Simulation summary

Crystal, System, Method, Remark, Result
adsorbate-free buckled-dimer Si(100)-p(2×2) surface, "one impact of a neutral 25 eV Ar atom, impact at θi = 75°, aimed 1.56 Å off the topmost Si and 1.55 Å off Si lying 0.7 Å below the top, slab held at 0 K, depths counted downward from the highest host atom, negative above it", r2SCAN molecular dynamics, "one trajectory, not a mean", depth z of the projectile 180.9 fs into the simulation -3.94 Å
gaseous InCl3(thf), name: trichloro(tetrahydrofuran)indium, binary-encounter-Bethe (BEB) theory on G0W0 levels//ωB97X-D3(BJ), not checked against measurements, position of the maximum in the electron ionisation cross-section 75 eV